Simulation summary

* gaseous CaH, name: calcium monohydride: ωB97M-V//ωB97X-D3(BJ) weight of Ca-centered 4s orbitals in the relaxed anion's excess-electron orbital 67 %, weight of H-centered 1s orbitals in the relaxed anion's excess-electron orbital 14 %, fraction of the excess-electron orbital not spanned by the occupied free-atom shells at the anion equilibrium geometry 19 %, rms radius of the added electron's orbital at the anion equilibrium geometry 2.9 Å